Computed values

Ca2PbCl6 (P-6)
functional: r2SCAN+rVV10
formation energy: -2.33 eV/atom

K2AgTaSe4 (#70)
functional: r2SCAN+rVV10
formation energy: -1.05 eV/atom

GdIr4Si (#65)
functional: r2SCAN
formation energy: -0.65 eV/atom

ThPdPt2 (#63)
functional: r2SCAN
formation energy: -1.12 eV/atom